First-principles data

With r2SCAN meta-GGA, we obtain for interstitial H at the Zn core of the 30° Shockley partial in ZnTe (space group F-43m) (Burgers vector 1/6⟨112⟩, line along ⟨110⟩, glide plane (111), core structure: glide set, unreconstructed, one defect per 17.3 Å of line) a nearest-neighbour distance of H in the bulk, charge state +1 of 1.69 Å and a Löwdin charge of H in the bulk, charge state +1 of -0.10 e.
With DFT (PBEsol), we obtain for H interstitial at the 1/2⟨111⟩ edge dislocation in cubic elemental tantalum (Ta) (space group No. 229) (b = 1/2⟨111⟩, line direction ⟨112⟩, slip plane (110), defect spacing of 8.0 Å along the line) a nearest-neighbor distance of H at the dislocation core of 1.97 Å, a Loewdin partial charge of the hydrogen atom at the dislocation core of -0.12 e, a distance of the lowest-energy site from the dislocation core centre of 2.4 Å and a ΔV/V (Voronoi) of its most favorable site in the clean core of 5.8 %.
Calculations on H_i at the P core of the Lomer edge dislocation in cubic gallium monophosphide (GaP) (space group No. 216) (Burgers vector 1/2⟨110⟩, line along ⟨110⟩, glide plane (001), core structure: 5/7 ring, one defect per 15.4 Å of line) with r2SCAN meta-GGA (remark: the crystal between the cell's cores is strongly sheared) yield a nearest-neighbour distance of H in the bulk, charge state +1 of 1.42 Å and a Löwdin charge of H in the bulk, charge state +1 of -0.02 e.